compound  space group  functional  remark  formation energy referenced to the Imm2 phases of Ge₃Si₃N₈ and Hf₃Si₃N₈ [meV/atom]
HfGe₂Si₃N₈  Cm, no. 8  PBE  doubtful: it includes the strain energy of another functional's geometry  74.29
Hf2GeSi3N8  Cm  PBEsol  doubtful: it includes the strain energy of another functional's geometry  74.13